DFT results

According to DFT (PBE), the (11-20) surface of CaHfO2F2 (R3m) (7.4 Å film) has a computed Eg of 4.16 eV.
At the revPBE level, Nb₂WMo₂ (100) (#12) (d_slab = 13.0 Å) shows an E_vac − EF of 3.05 eV.
At the PBEsol+D3(BJ) level, Ge₅SiAsP₅ (#8) shows a hole conductivity effective mass (directional harmonic mean) of 0.262 m0.
According to DFT (PBE), TaW (100) (#65) (d_slab = 11.2 Å) has an E_vac − EF of 3.98 eV.
At the DFT (PBE) level, RuCoGeSi (100) (#4) (d_slab = 9.3 Å) shows a magnetization M of 0.00 μB per atom.
At the r2SCAN meta-GGA level, AgAuIn₂O₄ (112̄0) (#187) (d_slab = 4.9 Å) (remark: doubtful: it includes the strain energy of another functional's geometry) shows a surface energy per unit area of 1.07 J/m².
At the DFT-LDA level, clinopyroxene magnesium metagermanate (remark: doubtful: it includes the strain energy of another functional's geometry) shows a formation energy from the elements of -2.43 eV per atom. Measurements on MgGeO3 (phase not stated) find a formation enthalpy of -1208.3 kJ/mol (298 K).
At the PET-OMAD-S (machine-learned potential) level, Li2AlGaC2 (P-4m2) shows a mixing energy relative to LiGaC and LiAlC in the F4̄3m structure of 0.294 meV/atom.
According to optB88-vdW, the neutral point defect W_Te (next to 3 W) in NbWSe₂Te₂ (#156) (calculated in a cell of 24 atoms) has an electronic DOS in a window of about ±0.4 eV centered on the Fermi energy of 0.598 states/eV per atom.
At the DFT (PBE) level, the point defect Ga_Si (site 3 of 3) in HfSiC₂ (#156) (on 1 of 9 sublattice sites) (remark: doubtful) shows a total spin moment per cell of 0.414 μ_B and a largest local spin magnetic moment μ_spin of 0.020 μ_B.
According to DFT (PBE), the point defect Nb_Zr in alpha-zirconium monosilicide (6.25% Nb doping, -0.75% biaxial strain in the (010) plane) has an electronic DOS in a window of about ±0.4 eV centered on the Fermi energy of 0.326 states/eV per atom.
At the DFT-LDA level, NaAgPtH4 (I-4m2) shows a formation energy from the elements of -0.19 eV per atom.
At the DFT (PBE) level, a thin (001)-oriented layer of Sc₂SnO₅ (with a thickness of about 10 Å, orientation given in the ordered crystal's own axes) shows a computed Eg of 3.32 eV.
According to PBE0@PBE, NaHFCl (#160) has a computed Eg of 6.87 eV.
At the r2SCAN meta-GGA level, Cd₂Hg₃ZnTe₆ (010) (#8) (d_slab = 20.2 Å) shows an ionization energy of 5.13 eV.
According to DFT-LDA, the point defect Ag_Li in bcc lithium (on 1 of 54 sublattice sites) has an electronic DOS in a window of about ±0.4 eV centered on the Fermi energy of 0.490 states/eV per atom.